First-principles data

Calculations on a copper substitutional on titanium in anatase TiO2 (M_tot = 2 μ_B at q = -1, M_tot = 1 μ_B at q = -2) with HSE06 hybrid DFT (remark: such energies were too low in their lab check) yield an E_em for electron capture at q = -1 (vertical, if radiative) of 1.09 eV and an optical ionization energy (vertical) for electron detrapping from charge -2 of 3.14 eV.
With PBEsol (partly with r²SCAN force constants) + T-matrix and Boltzmann transport, we obtain for a vanadium substitutional on gallium in β-Ga2O3 (1×10²⁰ defects per cm³ on octahedral gallium sites, each of charge +2, ignoring scattering by free electrons and holes) (remark: the same calculation in r2SCAN missed its lab check on dopants that give free carriers; the defect's scattering is probably a little low; the change in the bonds probably reaches beyond the atoms calculated) a ⟨τ_ph-def⁻¹⟩ at 1.5 THz of 6.1 ns⁻¹, a ⟨τ_ph-def⁻¹⟩ at 2 THz of 29 ns⁻¹, a ⟨τ_ph-def⁻¹⟩ at 3 THz of 120 ns⁻¹, a ⟨τ_ph-def⁻¹⟩ at 4 THz of 81 ns⁻¹ and a ⟨τ_ph-def⁻¹⟩ at 6 THz of 77 ns⁻¹.
Calculations on SiOCH3 adsorbed on Si-terminated ZrSi2(021) (c < a < b) with rev-vdW-DF2 yield a nearest-neighbor distance from adsorbate Si to surface Si of 2.40 angstrom, a minimum bond length from adsorbed-species silicon to surface zirconium of 2.94 angstrom, a length of the C–H bond in the adsorbed state of 1.10 angstrom, a length of the C–O bond in the adsorbed state of 1.43 angstrom and a length of the O–Si bond in the adsorbed state of 1.65 angstrom.
Calculations on a C atom (in CH3Cl2Si; bonded to 3 H and Si) of reacted SiMeCl3 (split into CH3Cl2Si (on O) and Cl (on Hf)) on a-HfO2 functionalized with OH at 6.7 groups/nm² (adsorption density 0.84 nm⁻²) with r²SCAN on r²SCAN+rVV10 geometries (remark: one small patch, and a learned potential made the glass; other products may be lower) yield a net Bader charge of the carbon atom in the ground state of -0.80 e, a Bader charge on core-ionised C, counting the hole's positive charge of -1.44 e and a Bader electrons gained by the adsorbate upon core-hole creation (overestimates the charge transfer) of 0.12.